Computed values

Compound & Case & Method & Minimum interatomic distance between N of the adsorbed molecule and Mo of the substrate surface [Å] & net Bader charge of the adsorbed molecule [e] \\
\hline
clean Mo(110) & NH3 adsorbed, simulation cell cross-section 1.12 nm² & r2SCAN+rVV10 & 2.29 & 0.06 \\